HISS predicts that Hf2GaSb3 (space group P-4m2) (external pressure of 6 GPa) has a lowest optical phonon at the zone centre (negative if imaginary) of 87.34 cm⁻¹.